## Cu3ZnAl2 (space group Imma)
AM05 results
remark: doubtful: it includes the strain energy of another functional's geometry
total energy with respect to the Immm structure: 1.20 meV per atom

## CuSi (space group No. 216)
SCAN results
remark: doubtful: it includes the strain energy of another functional's geometry
total energy with respect to the Immm structure: 630.2 meV per atom